BaPb₃Fe₂Nb₂O₁₂ (P4₂nm, no. 102) by r²SCAN+U, an upper bound => depth of the polar well 10.2 meV per atom, barrier to reversing the polarisation 10.2 meV per atom
LiCaMgFeO₄ (P2₁/m, no. 11) by r²SCAN+U+rVV10, an upper bound => depth of the polar well 0.0 meV per atom, barrier to reversing the polarisation 0.0 meV per atom
B4 magnesium oxide by r²SCAN, an upper bound => depth of the polar well -52.0 meV per atom, barrier to reversing the polarisation 56.3 meV per atom
Bi2MnTiO6 (P21) by r²SCAN+U, an upper bound => depth of the polar well 16.4 meV per atom, barrier to reversing the polarisation 17.0 meV per atom
Sr₂Bi₂ZnTi₃O₁₂ (R3, no. 146) by r²SCAN, an upper bound => depth of the polar well 38.9 meV per atom, barrier to reversing the polarisation 38.9 meV per atom
molybdenum trioxide-II (P2₁/m, no. 11) by r²SCAN+U, an upper bound => depth of the polar well 0.0 meV per atom, barrier to reversing the polarisation 0.0 meV per atom
neodymium nitride (P6₃mc, no. 186) by r²SCAN, an upper bound => depth of the polar well 3.7 meV per atom, barrier to reversing the polarisation 3.7 meV per atom
Ba₂InSbSe₅ (Cmc2₁, no. 36) by r²SCAN+rVV10, an upper bound => depth of the polar well 100.5 meV per atom